First-principles data

Experiment gives Si3N4 (phase not stated) a mean surface energy of 1.8 J/m² (clean powder surface).
Q: What does r2SCAN+rVV10 give for the (10-10) surface of β-Si3N4 (P63/m) (remark: may be polar)?
A: The surface energy per unit area is 2.82 J m-2.